Simulation summary

At the hybrid DFT (HSE06) level, AgSbH<sub>5</sub>F (I4mm, no. 107) (remark: doubtful: it includes the strain energy of another functional's geometry) shows an energy of mixing from AgSbF6 and AgSbH6 in the Fm-3m structure of -16.60 meV/atom.
According to SevenNet-0 (machine-learned potential), AgSbHF5 (I4mm) (remark: doubtful: the cell and its end members may not have kept one structure) has an energy of mixing from AgSbF6 and AgSbH6 in the Fm-3m structure of 21.13 meV/atom.